[PBEsol] Ti3Hf2C2N3 (R3m, No. 160), neutral V_C (site 2 of 2), 40-atom host supercell, chemical potentials taken from the elemental phases: formation energy E_f = 1.29 eV
[r2SCAN+rVV10] ordered TiS1.5Se0.5 (P3m1, No. 156), neutral V_Ti (next to 6 S), 24-atom host supercell, chemical potentials taken from the elemental phases (remark: doubtful: it includes the strain energy of another functional's geometry): formation energy E_f = 6.07 eV
[PBE] Sc3Al2N5 (C2/m), neutral Al-on-Sc antisite (site 1 of 2), 30-atom cell, from the pure elements (remark: doubtful: it includes the strain energy of another functional's geometry): formation energy E_f = 1.33 eV
[PET-OMat-S (machine-learned potential)] rock-salt RbF (Fm-3m), neutral F vacancy, 32-atom cell, Rb-rich: formation energy E_f = 0.48 eV